Calculated properties

We ran rev-vdW-DF2//r²SCAN+rVV10 on the etch step *OH + *OH → *O + H2O(g) (H2O forming from OH and a neighbouring OH; once the site has reacted with 2 HCl) on unpassivated IrO2(110) surface (1.20 nm² slab cell) (remark: not checked against measurements; a structure isn't fully relaxed; its electronic state is in doubt; the initial surface may have a lower form) and found that its net reaction energy after product desorption is 3.29 eV.

We ran r²SCAN+rVV10 on the etch step (*CH2)(*O)2SiF + H(g) → (*CH2)(*O)SiHF + *O• (H• breaking the Si-O back bond, from the Si side; CH2 in place of one of the site's O neighbours) on α-cristobalite SiO2(101) surface with 4.9 single silanols/nm² (A_cell = 1.63 nm²) (remark: the saddle may be that of another motion) and found that its calculated thin-slab energy gap at the reaction saddle point, taking surface states into account is 1.59 eV.